compound, symmetry, method, atomic volume [Å3/atom]
Ac1 Ce1 N4 V1, Cmcm, DFT-r2SCAN, 13.9
K3 Mo1 O8 V2, P-3m1, r2SCAN+U, 15.1
ZrWMo, Imma, DFT-r2SCAN, 18.4
La8 P1 Sb3 Te4, R-3m, r2SCAN+rVV10, 33.4
Au1 Ga3 Mg2, Pmm2, DFT-r2SCAN, 18.3
PtRh2Te2, Ibam, DFT-r2SCAN, 18.8
Sc3Cu8In, P3m1, DFT-r2SCAN, 14.6
Ni5 Pt2, C2/m, DFT-r2SCAN, 12.1
Ni1 O6 Pa2, Pnnm, r2SCAN+U, 14.8
C3 W4 Zn3 Zr2, C2/c, DFT-r2SCAN, 13.9
Se3 Sr2 Y1, P-3m1, r2SCAN+rVV10, 27.6
Cl4 H1 Mn1, C2/c, r2SCAN+U+rVV10, 24.0
LaZn2Si2, I4/mmm, DFT-r2SCAN, 18.6
Ce1 La1 Na2 Se4, P2/m, r2SCAN+rVV10, 27.7
Sc3InB4, Pmmm, DFT-r2SCAN, 12.9
Mg1 Zn1 Zr6, P4/mmm, DFT-r2SCAN, 21.5
Al1 Ge1 W1, I4mm, DFT-r2SCAN, 15.0
Ba3Sr4Ca5, P-1, DFT-r2SCAN, 53.9
Au3 Sc1, Pmmn, DFT-r2SCAN, 17.9
Y2Ni5Si4, Fmmm, DFT-r2SCAN, 14.6
Co3Ni2Rh2, C2/m, DFT-r2SCAN, 11.8
In2 La3 Mg1, P-3m1, DFT-r2SCAN, 31.1
Ge1 Rh2 V1, Cmcm, DFT-r2SCAN, 14.0
Al4 Hf1 Pd2 Sc1, Amm2, DFT-r2SCAN, 16.9